Simulation summary

LDA gives a (11-20) slab of trigonal PdK2C2 [P-3m1, No. 164] (10.4 Å film) an ionization potential (IP) of 2.76 eV.